Computed values

When Cu at the Σ3 [1-10] symmetric tilt grain boundary with (111) boundary plane in bcc W (at interstitial sites, 2.87 atoms nm⁻² of solute) is calculated with PBEsol + Landauer transport (remark: the same calculation in r2SCAN missed its lab check on pure metals' clean boundaries; may not be converged), the solute-induced increase in specific grain boundary resistance is -0.3 fΩ m², the Sharvin-corrected specific resistance is 1.11 fΩ m², the ⟨R⟩, average electron reflection probability is 50.9 % and the area-normalised Landauer conductance, G/A is 0.4569 ×10¹⁵ S/m².